First-principles data

1. Rh2O3(II)-type alumina, (100) facet, d_slab = 14.2 Å: SevenNet-l3i5+D3(BJ) (machine-learned potential) γ_surf 1.80 J/m^2 [experimental value: Al2O3 (phase not stated): mean surface energy = 0.905 J/m² (polycrystal)]
2. CoPd (space group R-3m), (11-20) surface, 9.2 Å film: MEAM (force field) γ_surf 2.04 J/m^2